VTa4NbC6 [P-3m1, trigonal] was studied in r2SCAN+SOC, where its density of states within about 0.4 eV of the Fermi level equals 0.352 states/eV per atom.
Within PBEsol, La2Pd4GeAs3 [C222, orthorhombic] is found to have a density of states within about 0.4 eV of the Fermi level of 0.426 states/eV per atom.
Within r2SCAN, tungsten-site vanadium in Nb4W2C5 [C2, monoclinic] (with 16.7% vanadium) is found to have a density of states within about 0.4 eV of the Fermi level of 0.387 states/eV per atom.
Hafnium-site silver (Ag_Hf) (13-fold site) in Hf5Te4 [I4/m, tetragonal] (substitution level 1/15) was studied in r2SCAN+SOC, where its density of states within about 0.4 eV of the Fermi level equals 0.576 states/eV per atom.
Nickel-site palladium (Pd_Ni) (site 1 of 4) in MgSc3Ni8 [Cm, monoclinic] (substitution level 1/24) was studied in PBEsol, where its density of states within about 0.4 eV of the Fermi level equals 0.837 states/eV per atom.
Within r2SCAN+D3(BJ)-ATM, a neutral missing zirconium atom (Va_Zr) (site 2 of 2) in Zr3V2C5 [C2/m, monoclinic] (supercell size: 30 atoms) is found to have a density of states within about 0.4 eV of the Fermi level of 0.273 states/eV per atom.
Within r2SCAN-L, L12 MnPt3 is found to have a density of states within about 0.4 eV of the Fermi level of 0.780 states/eV per atom, a spin polarisation near the Fermi level of 21.63 % and a largest spin moment on one atom of 3.914 μB. Measurements on MnPt3 (Pm-3m) find an ordered moment of 3.64 μB (Cu3Au type, for Mn).
Within r2SCAN+rVV10, selenium-site chlorine (Cl_Se) (site 4 of 5) in Zr2Pt3Se10 [P-3m1, trigonal] (substitution level 1/30) is found to have a density of states within about 0.4 eV of the Fermi level of 0.174 states/eV per atom.